DFT results

compound  space group  system  method  remark  result
ScAl7N8  Cm  -  r²SCAN  -  square of the largest thickness-shear coupling factor k 9.8 %; maximum e<sub>31</sub>,f 1.29 C/m²; maximum thin-film energy harvesting figure of merit 17.1 GPa
I6 K2 O18 Pt1  R-3  CB electrons  HSE06 + spin-orbit coupling  The electrons are so heavy that they may hop rather than move in bands, which the calculation assumes  thermopower S with 1e+18 carriers/cm³ at 600 K -802 uV/K; thermopower S with 1e+19 carriers/cm³ at 600 K -604 uV/K; thermopower S with 1e+20 carriers/cm³ at 600 K -406 uV/K; thermopower S with 1e+21 carriers/cm³ at 600 K -210 uV/K